Simulation summary

Task: estimate the SevenNet-l3i5 (machine-learned potential) result for CoNiAgIr (Pmm2) (+0.5% uniaxial strain along [010]).
Answer: E_strain 0.241 meV per atom and uniaxial stress (tension positive) 1.129 GPa